Q: What does HISS give for Ge_Si^{0} (4-fold site) in Ge2 Hf1 N8 Si3 in C2/m, monoclinic (56-atom cell)?
A: The calculated maximum bandgap in the neighbourhood of the Fermi energy is 3.254 eV and the calculated highest occupied to lowest unoccupied eigenvalue gap is 3.254 eV.

Q: What does SCAN give for Cu_i^{0} in Al1 As4 In5 Sb2 in P1, triclinic (24-atom cell, from the pure elements) (remark: doubtful: it includes the strain energy of another functional's geometry)?
A: The energy of formation is 1.30 eV.

Task: estimate the HSEsol result for the (100) F2 O2 Rb1 surface in C2/m, monoclinic (13.3 Å film).
Answer: calculated electronic band gap 0.00 eV

Q: What does PET-OMAD-S+D3(BJ) (machine-learned potential) give for Cd_Ga (site 2 of 3) in ordered In0.4Ga0.6P0.6As0.4 in Cm, monoclinic (1 in 9)?
A: The energy of substitution is 0.98 eV.

Q: What does WC give for the (010) Ag5 Ba1 Zn2 surface in Immm, orthorhombic (11.4 Å film)?
A: The calculated electronic band gap is 0.00 eV.

Q: What does PBEsol0 give for BeAg2GeSe4 in I-4?
A: The calculated maximum bandgap in the neighbourhood of the Fermi energy is 2.242 eV and the calculated highest occupied to lowest unoccupied eigenvalue gap is 2.242 eV.

Q: What does HSE06 hybrid DFT give for InGa3Al4N2P6 in Cm (remark: doubtful: it includes the strain energy of another functional's geometry)?
A: The energy of mixing ΔE_mix (reference states: In2Al2NP3 and Ga2Al2NP3, both in space group P3m1) is 46.30 meV atom⁻¹.

Task: estimate the r2SCAN meta-GGA result for Bi2 Ge2 Mg1 Pt7 in Fmmm, orthorhombic.
Answer: unit cell dimension a 5.593 angstrom, unit cell dimension b 5.595 angstrom and c-axis lattice parameter 30.19 angstrom